Within DFT-PBEsol, GeIr3Si2Ti3 (No. 189) is found to have an electronic DOS in a window of about ±0.2 eV centered on the Fermi energy of 0.702 states/eV per atom.

Ni3Pt (No. 221) (in the unit cell of Ni3Fe) was studied in TPSS, where its electronic DOS in a window of about ±0.2 eV centered on the Fermi energy equals 1.456 states/eV per atom, its spin polarisation in the vicinity of the Fermi level equals -55.22 % and its maximum atom-resolved spin moment equals 0.579 μ_B.

ordered Hf0.25Zr0.75N (No. 12) (+1.6% uniaxial strain parallel to [010]) was studied in LAK, where its electronic DOS in a window of about ±0.2 eV centered on the Fermi energy equals 0.307 states/eV per atom.

Within revPBE, SiTi (No. 65) is found to have an electronic DOS in a window of about ±0.2 eV centered on the Fermi energy of 0.583 states/eV per atom and an average band velocity magnitude at E_F of 4.387 10⁵ m/s.

Within WC, CrB-type BNi (-1.5% uniaxial strain parallel to [001]) is found to have an electronic DOS in a window of about ±0.2 eV centered on the Fermi energy of 0.280 states/eV per atom and an average band velocity magnitude at E_F of 4.728 10⁵ m/s.

Within WC, Co2LaTaN4 (I-4m2) (at 6 GPa) is found to have an electronic DOS in a window of about ±0.2 eV centered on the Fermi energy of 1.029 states/eV per atom, a spin polarisation in the vicinity of the Fermi level of -61.74 % and a maximum atom-resolved spin moment of 2.104 μ_B.

Within PBE+SOC, Au (Im-3m) is found to have an electronic DOS in a window of about ±0.2 eV centered on the Fermi energy of 0.301 states/eV per atom and an average band velocity magnitude at E_F of 13.24 10⁵ m/s.

bcc Hf was studied in optB88-vdW, where its electronic DOS in a window of about ±0.2 eV centered on the Fermi energy equals 1.919 states/eV per atom and its average band velocity magnitude at E_F equals 3.896 10⁵ m/s.

Within PBE+D3(BJ), AuCd (P63/mmc) is found to have an electronic DOS in a window of about ±0.2 eV centered on the Fermi energy of 0.265 states/eV per atom and an average band velocity magnitude at E_F of 11.23 10⁵ m/s.

Ca2Hg3Si (No. 166) was studied in revPBE, where its electronic DOS in a window of about ±0.2 eV centered on the Fermi energy equals 0.504 states/eV per atom.

Within DFT-r2SCAN, ordered Sn0.5Ge0.5Pb2 (No. 156) (pressurized to 0.5 GPa) is found to have an electronic DOS in a window of about ±0.2 eV centered on the Fermi energy of 0.194 states/eV per atom.

ClLiNNb (No. 187) (pressurized to 12 GPa) was studied in revTPSS, where its electronic DOS in a window of about ±0.2 eV centered on the Fermi energy equals 0.481 states/eV per atom.

1T'-TaTe2 (biaxially strained by +2.4% in the (001) plane) was studied in r²SCAN+rVV10, where its electronic DOS in a window of about ±0.2 eV centered on the Fermi energy equals 0.379 states/eV per atom.

NbMoCN (P3m1) (+1.5% uniaxial strain along [0001]) was studied in DFT-r2SCAN, where its electronic DOS in a window of about ±0.2 eV centered on the Fermi energy equals 0.301 states/eV per atom and its average band velocity magnitude at E_F equals 3.512 10⁵ m/s.

Within WC, AsTe (No. 225) (remark: doubtful) is found to have an electronic DOS in a window of about ±0.2 eV centered on the Fermi energy of 0.573 states/eV per atom and an average band velocity magnitude at E_F of 14.36 10⁵ m/s.

Within DFT (LDA), ordered GaAs0.5Sb0.5 (No. 156) (in the unit cell of In2AsSb) is found to have an electronic DOS in a window of about ±0.2 eV centered on the Fermi energy of 0.062 states/eV per atom.